DFT results

When a surface W atom (bonded to 10 W, and to Cl and Si of the adsorbate; 0.1 Å above the adsorbate-free surface's top heavy atom; one of 5 alike) beside reacted Si2Cl6 (split into ClSi (on W), Cl2Si (on W) and 3 × Cl (on W)) on bare W(110) (coverage 0.88 per nm²) is calculated with PBEsol ΔSCF on r²SCAN+rVV10 geometries (remark: its lab check passed, but had no case like this; other products may be lower), the E_B(W 4f7/2) (E_F = 0, calibrated to one experimental line) is 31.33 eV and the W 4f7/2 core-level shift with respect to the substrate line is -0.06 eV.